Ga7AlAs8 (space group F-43m), Pt on Al's site, an ordered alloy
functional: DFT (r2SCAN)
minimum Pt–As interatomic distance in charge state 0: 2.41 Å
off-center distance of the Pt dopant, charge state 0: 0.09 Å
minimum Pt–As interatomic distance in charge state -1: 2.42 Å
off-center distance of the Pt dopant, charge state -1: 0.09 Å
minimum Pt–As interatomic distance in charge state -2: 2.41 Å
off-center distance of the Pt dopant, charge state -2: 0.09 Å